compound  space group  case  theory  result
orthorhombic Ag2Pd2Al3  Imm2, no. 44  -  MGGAC  density of states within about 0.4 eV of the Fermi level 0.299 states/eV per atom
Ni4Au  R-3m  at 4 GPa  r2SCAN  lowest optical phonon at the zone centre (negative if imaginary) 57.00 cm⁻¹
tetragonal MoPtNi2  I4/mmm, no. 139  -  TM  volume 12.8 Å³/atom
MnPb  P213  -  r2SCAN  density of states within about 0.2 eV of the Fermi level 0.499 states/eV per atom; spin polarisation near the Fermi level -37.91 %; largest spin moment on one atom 4.216 μB